* lanthanum scandium aluminum oxide (La2ScAlO6) [P-6m2]: LDA mean electron mass 0.98 m_e
* EuPt2CP [Cmcm]: PBE+U energy of formation -0.27 eV/atom
* WNbSe2Te2 [P-6m2]: LDA (remark: doubtful: it includes the strain energy of another functional's geometry) energy of formation -0.50 eV/atom
* sodium lithium telluride (NaLiTe2) [P6_3/mmc], under 1.5 GPa pressure: HSE06 calculated smallest direct gap 0.503 eV
* WMoS2Se2, free-standing 2D crystal, uniaxial ε = +0.8% along the shortest lattice translation: PBE (remark: without LO-TO splitting) top optical phonon 398 cm-1
* Ti2N2ClBr [Pmm2], biaxially strained by +1.5% in the (001) plane: MACE-MPA-0+D3(BJ) (machine-learned potential) lowest optical phonon at the zone centre (negative if imaginary) 83.85 cm⁻¹
* SiSn [R-3m]: revPBE volume 28.4 Å³/atom
* MoMn2Si [Fm-3m]: LDA (remark: doubtful: it includes the strain energy of another functional's geometry) energy of formation -0.34 eV/atom
* V2W2CN3 [Pmm2], biaxially strained by +2% in the (001) plane: r2SCAN density of states within about 0.2 eV of the Fermi level 0.290 states/eV per atom
* indium aluminum arsenide (In2AlAs3) [P3m1], uniaxial [11-20] strain of -2.4%: PBEsol (remark: doubtful: the gap is so narrow that the bands may be crossed or inverted) calculated band gap 0.10 eV
* zinc-blende beryllium sulphide [F-43m]: PET-OMat-S (machine-learned potential) shear modulus (Hill average) 64.97 GPa, Young's modulus (Hill average) 158.1 GPa, elastic constant C11 155.8 GPa, elastic constant C12 61.44 GPa, elastic constant C44 80.50 GPa, Poisson's ratio (Hill average) 0.216
* lithium cadmium hydride (LiCdH2) [P4/mmm]: MACE-MPA-0 (machine-learned potential) lowest optical phonon at the zone centre (negative if imaginary) -329.9 cm⁻¹